First-principles data

| compound | system | method | result |
|---|---|---|---|
| the first intermediate in the aqueous cleavage of the Si-Ge bond of Si(OH)3-GeH3 (a cluster model of SiGe) by F⁻ with NH4⁺ | 3 further explicit waters, etchant at 1 mol/L, its parts already together, associative path; at this point: adduct | B3LYP-D4/C-PCM | silicon–germanium separation along the bond to the leaving group 2.404 Å; internuclear separation R(Si–F) of the new bond 1.794 Å; bond angle between the newly attached and departing groups 86 deg |
| TS1 for aqueous HO2⁻ oxidation of the Si-Ge bond in the SiGe cluster Si(GeH3)(OH)2-GeH3 | 6 further explicit waters, etchant at 1 mol/L, multistep oxidation; at this point: Si-O forms | B3LYP-D4/C-PCM | silicon–germanium separation along the bond to the leaving group 2.394 Å; imaginary frequency magnitude 117 cm^-1; d(Si–O) of the forming bond 2.302 Å; ∠(forming bond, bond to LG) 78 deg |
| SiH2(GeH3)-GeH3 + HO2⁻ intermediate of aqueous Si-Ge bond oxidation (cluster model of SiGe) | no further explicit waters, etchant at 1 mol/L, multistep oxidation; at this point: adduct | B3LYP-D4/C-PCM | silicon–germanium separation along the bond to the leaving group 2.411 Å; internuclear separation R(Si–O) of the new bond 1.832 Å; bond angle between the newly attached and departing groups 86 deg |